Calculated properties

DFT (r2SCAN) run on asymmetric 51.7° grain boundary (6 -8 5)/(2 0 -1) (Σ25) in bcc Mo finished: radius of the largest interstitial hole, to the nearest nucleus = 2.20 Å
r²SCAN+rVV10 run on atomic O adsorbed on aminated monoclinic HfO2(001), with 3.8 bridging NH2 and 3.8 bridging OH per nm², coverage of 0.95 × 10¹⁴ cm⁻² (remark: the surface is metastable, as it has a lower form; at best metastable, as a reacted form is lower in r2SCAN+rVV10; a bond of the surface opens) finished: shortest bond from adsorbate O to surface Hf = 2.07 Å, shortest bond from adsorbate O to surface N = 1.43 Å